DFT results

1. Fe5Al6Si2 (#217): DFT (r2SCAN) atomic volume 13 Å³ per atom
2. ZnGa2S4 (#164): DFT (r2SCAN) atomic volume 20 Å³ per atom
3. La4Zn5P (P2/m): DFT (r2SCAN) atomic volume 25 Å³ per atom
4. Sn2MoO4 (#14): r2SCAN+rVV10 atomic volume 16 Å³ per atom
5. Al2SnO5 (#2): r2SCAN+rVV10 atomic volume 11 Å³ per atom
6. Be3CrN4 (#31): DFT (r2SCAN) atomic volume 8 Å³ per atom
7. Fe7O11 (#15): r2SCAN+U atomic volume 10 Å³ per atom
8. LuMgFe4Si4 (#123): DFT (r2SCAN) atomic volume 15 Å³ per atom
9. W2MnCoB2 (#26): DFT (r2SCAN) atomic volume 10 Å³ per atom
10. HgCdSe2 (#33): r2SCAN+rVV10 atomic volume 29 Å³ per atom
11. Fe2PdSb6 (#58): r2SCAN+rVV10 atomic volume 21 Å³ per atom
12. Li5Mn3Fe2N5 (#31): DFT-LDA atomic volume 9 Å³ per atom
13. CaZrO (#156): DFT (r2SCAN) atomic volume 17 Å³ per atom
14. Cr4CoAlB4 (Pmm2): DFT (r2SCAN) atomic volume 9 Å³ per atom
15. Y4Fe3CoB4 (#111): DFT (r2SCAN) atomic volume 16 Å³ per atom
16. SrRu2Si (#51): DFT (r2SCAN) atomic volume 20 Å³ per atom